LDA on r2SCAN+rVV10 geometries gives a substrate-free ultrathin HfO2 film (polar orthorhombic Pmn21 parent phase, (110) orientation, 5 cation layers) (orientation given for a 3.4 × 5.1 × 3.8 Å bulk cell, each surface carrying 4 adsorbed H2O per 47 Å²) (remark: not checked against measurements; sensitive to the arrangement of H) an unsigned vacuum potential jump ΔV_vac between opposite faces of 0.01 eV.
LDA on r2SCAN+rVV10 geometries gives a free-standing (001) film of 6 cation layers cut from β (C2/m) Ga2O3 (indexed on a 12.2 × 3.0 × 5.8 Å cell, 2×1 cell, with 1 NH3 taken up on each face per 37 Å² cell) (remark: not checked against measurements; sensitive to the arrangement of H) an unsigned vacuum potential jump ΔV_vac between opposite faces of 0.00 eV.
HSE06 on r2SCAN+rVV10 geometries predicts that an m-Hf0.5Zr0.5O2 (100) slab in vacuum (P21/c, 6 cation layers) (Hf planes alternating with Zr planes, HCl coverage: 2 per 27 Å² cell on each face) (remark: not checked against measurements; sensitive to the arrangement of H) has an unsigned vacuum potential jump ΔV_vac between opposite faces of 0.00 eV and an IE shift vs. bare film (from bulk Ev, avg. of both faces) of 0.83 eV.
r2SCAN+rVV10 gives a freestanding (10-10)-oriented film of wurtzite ZnO (P63mc, 6 cation layers thick) (2×1 in-plane cell, uptake of 2 H2O per face per 34 Å²) (remark: not checked against measurements; sensitive to the arrangement of H) an unsigned vacuum potential jump ΔV_vac between opposite faces of 0.00 eV and an IE shift vs. bare film (from bulk Ev, avg. of both faces) of -0.49 eV.
LDA on r2SCAN+rVV10 geometries predicts that an m-ZrO2 (011) slab in vacuum (P21/c, 8 cation layers) (3 HCl adsorbed on each surface per 38 Å² cell) (remark: not checked against measurements; sensitive to the arrangement of H) has an unsigned vacuum potential jump ΔV_vac between opposite faces of 0.00 eV.
r2SCAN on r2SCAN+rVV10 geometries gives a free-standing (001)-cut slab of Pbca TiO2 (brookite) containing 6 layers of metal atoms (orientation given for a 9.2 × 5.4 × 5.1 Å bulk cell, each surface carrying 3 adsorbed H2O per 50 Å²) (remark: not checked against measurements; sensitive to the arrangement of H) an unsigned vacuum potential jump ΔV_vac between opposite faces of 0.00 eV.
r2SCAN+rVV10 gives a freestanding (10-10)-oriented film of wurtzite AlN (P63mc, 6 cation layers thick) (2×1 in-plane cell, uptake of 4 H2O per face per 31 Å²) (remark: not checked against measurements; sensitive to the arrangement of H) an unsigned vacuum potential jump ΔV_vac between opposite faces of 0.00 eV and an IE shift vs. bare film (from bulk Ev, avg. of both faces) of 0.78 eV.